Computed values

* Na2Sb4O7 (C2/c, monoclinic), Na-site Mg (MgNa): r²SCAN with HSE06 band edges emission width at 300 K (hole capture at charge 0) 0.74 eV
* LaY3O6 (Ia-3, cubic), neutral O monovacancy (VO), O-rich regime: DFT (r2SCAN) unrelaxed formation energy 7.07 eV, change of net moment 0.0 μB
* SrV3O7(001) slab (Pmmn, orthorhombic), terminated by Sr over 2 O, O and 2 V, from the bulk band edges: hybrid DFT (HSE06) electron affinity 0.5 eV
* Y2(CN2)3 (C2/m, monoclinic): DFT (r2SCAN) volume 13 Å³/atom
* 4H-SiC, S-As pair (SC–AsSi): hybrid DFT (HSE06) (remark: shallow levels aren't counted) highest stable charge 3 e, lowest stable charge 1 e
* Mg6CrVO8 (P4/mmm, tetragonal): DFT (r2SCAN) net magnetic moment 0.0 μB/atom
* Sc3GaTe6 (Cmc21), Ga on Te's site, site 4a at 0 0.46 0.8: r²SCAN+rVV10 with HSE06 band edges (remark: further charges may be stable) unpaired electrons (charge +3) 0.00, unpaired electrons (charge +1) 0.00, unpaired electrons (charge 0) 1, unpaired electrons (charge -1) 0.00
* Ca2Ta2O7(110) slab (C2/m, monoclinic), terminated by O over O and Ca: DFT (r2SCAN) outer atoms move out from slab middle (O) -0.07 Å
* TbAgAs2(411) slab (Pnma, orthorhombic), terminated by As over As and Tb2Ag2As2: DFT (r2SCAN) outer atoms move out from slab middle (As) 0.14 Å
* Sr4OCl6 (P63mc), (10-10) surface, ending in Cl over 2 Cl: r²SCAN+rVV10 empty surface states below conduction bottom 0.11 eV, tensile surface stress averaged over directions 0.1 N/m
* SrBr2 (Pnma), (101) surface, ending in half a plane of Br over Sr, from the bulk band edges: r²SCAN+rVV10 ionization energy 7.8 eV
* K2NiF4-type Sr2SnO4 (I4/mmm, tetragonal), H in an interstitial position (H(i)): DD-RSH-CAM transition level above valence band (+1/-1) 4.55 eV, transition level below conduction band (+1/-1) 1.48 eV
* wurtzite AlN, Si-Hf pair (SiAl–HfAl): DFT (r2SCAN) (remark: the host may rearrange around Hf_Al–Si_Al(-2)) binding energy (positive if they attract) (Hf_Al(-1) + Si_Al(-1) → Hf_Al–Si_Al(-2)) 1.56 eV
* Tm2MgGe2(110) slab (P4/mbm, tetragonal), terminated by Tm over Ge: DFT (r2SCAN) work function 2.9 eV
* ordered BeGe0.5Si0.5As2 (I-4, tetragonal), H in an interstitial position (H(i)): r²SCAN with HSE06 band edges transition level above valence band (+1/-1) 0.75 eV, transition level below conduction band (+1/-1) 0.51 eV
* Hg0.886Cd0.114Te (F-43m), random alloy: hybrid DFT (HSE06) computed band gap 0.1 eV
* TaFeCoGa(110) slab (F-43m, cubic), terminated by TaFeCoGa over TaFeCoGa: DFT (r2SCAN) moment within spheres of topmost atoms (Co) 1.48 μB, moment within spheres of topmost atoms (Fe) 2.39 μB
* kyawthuite (BiSbO4), Bi-site Pb (PbBi): r²SCAN with HSE06 band edges transition level above valence band (0/-1) 1.36 eV, transition level below conduction band (0/-1) 2.93 eV
* monoclinic ZrO2 (P21/c), Pt on Zr's site: hybrid DFT (HSE06) transition level above valence band (+2/+1) 0.00 eV, transition level below conduction band (+2/+1) 5.25 eV, transition level above valence band (+1/0) 0.87 eV, transition level below conduction band (+1/0) 4.39 eV, transition level above valence band (0/-2) 2.90 eV, transition level below conduction band (0/-2) 2.36 eV
* Cs5BiMo4O16 (C2/c), N on O's site, site 8f at 0.19 0.37 0.26: r²SCAN with HSE06 band edges transition level above valence band (0/-1) 1.78 eV, transition level below conduction band (0/-1) 3.09 eV
* Ba3PtS2 (Immm), (103) surface, ending in Ba3PtS2 over Ba3PtS2, from the bulk band edges: r²SCAN+rVV10 ionization energy 4.4 eV
* BN (F-43m), N on B's site: r²SCAN with HSE06 band edges transition level above valence band (-1/-2) 5.53 eV, transition level below conduction band (-1/-2) 0.27 eV
* BeAl2SiN4 (I-42m, tetragonal), Si monovacancy (VSi): r²SCAN with HSE06 band edges transition level above valence band (+4/+3) 0.99 eV, transition level below conduction band (+4/+3) 3.70 eV, transition level above valence band (+3/+2) 1.19 eV, transition level below conduction band (+3/+2) 3.50 eV, transition level above valence band (-1/-2) 3.34 eV, transition level below conduction band (-1/-2) 1.35 eV
* ordered Mg0.125Zn0.875Se (F-43m, cubic), Mg monovacancy (VMg): r²SCAN with HSE06 band edges (remark: further charges may be stable) transition level above valence band (-1/-2) 1.09 eV, transition level below conduction band (-1/-2) 1.40 eV